First-principles data

The aluminum–oxygen complex (Al(B)–O(N)) in hexagonal boron nitride (at the measured lattice, charge 0, spin 1/2, about Cs symmetry, nucleus: B with 3 N at 1.44 to 1.45 Å, 2.56 Å from the atom with the most spin, mean of 2 alike) was studied in r²SCAN on HSE06 geometries, where its boron-11 quadrupole coupling constant (QCC) equals 3.67 MHz and its local spin population from Voronoi analysis equals 0.021 electrons.